r2SCAN run on Y2PtAg in P4/mmm, neutral Ag-on-Pt antisite, 32-atom cell, from the pure elements finished: defect formation energy = 1.89 eV
MS1 run on Li2CaHfF8 in I-4, neutral Hf interstitial, 24-atom cell, from the pure elements (remark: doubtful: it includes the strain energy of another functional's geometry) finished: defect formation energy = 5.64 eV
r²SCAN+D3(BJ) run on Hf4ZrS10 in No. 164, neutral vacancy on the S sublattice (site 2 of 5), 60-atom cell, from the pure elements finished: defect formation energy = 4.67 eV
PET-MAD-S 1.6 (machine-learned potential) run on Ti2VCN2 in No. 139, neutral N-on-C antisite defect, 30-atom cell, from the pure elements finished: defect formation energy = -1.41 eV
mBEEF run on V4CP2N in No. 164, neutral N-on-P antisite defect, 32-atom cell, from the pure elements (remark: doubtful: it includes the strain energy of another functional's geometry) finished: defect formation energy = 0.97 eV
r²SCAN+D3(BJ)-ATM run on MgZn5S5Te in No. 156, neutral vacancy on the S sublattice (site 1 of 5), 48-atom cell, from the pure elements finished: defect formation energy = 4.45 eV
r²SCAN+rVV10 run on MgScS2 in No. 166, neutral native S interstitial, 28-atom cell, from the pure elements finished: defect formation energy = 1.76 eV
r²SCAN+SOC run on Ta6GaSb in No. 200, neutral Sb-on-Ta antisite defect, 32-atom cell, from the pure elements (remark: doubtful: it includes the strain energy of another functional's geometry) finished: defect formation energy = 0.90 eV